First-principles data

When the reaction Ta((CH3)3CN)(N(CH3)2)* → Ta(N(CH3)2)* + (CH3)3CN* on Al-terminated Al3Ta(110) is calculated with RPBE//rev-vdW-DF2 (remark: this method puts whole depositions too far uphill), the ΔE of reaction with adsorbates at infinite separation is 0.87 eV.
When In adatom on freestanding monolayer 1T-PtSe<sub>2</sub> is calculated with rev-vdW-DF2, the ground-state charge for electron chemical potential at midgap is 1 e.